Computed values

Experiment gives bulk SiO2 (quartz, P3121) a band gap of 9.0 eV (approximate).
Q: What does PBE+D3 give for the (0001) surface of alpha-quartz SiO2 (P3221) (7.3 Å film)?
A: The theoretical E_gap is 3.7 eV.

Q: What does DFT (PBE) give for HfZrS2Se2 (C2)?
A: The theoretical E_gap is 1.7 eV.

Task: estimate the HSE03 result for a (100) film of MnCoF4 (about 10 Å thick ({110} on the underlying tetragonal axes)) (remark: not the ground state).
Answer: theoretical E_gap 2.2 eV

Task: estimate the HSE06@PBE result for a (11-20) slab of MgCd2Te3 (No. 156) (7.0 Å slab).
Answer: theoretical E_gap 2.4 eV